First-principles data

Formula & System & Theory & Theoretical photon energy of the first bright exciton (counted from G0W0's gap) [eV] \\
\hline
corundum-type Nb$_2$Mg$_4$O$_9$ & gap: G0W0 & the Bethe-Salpeter equation (on r²SCAN's bands, from G0W0's gap) & 5.06 \\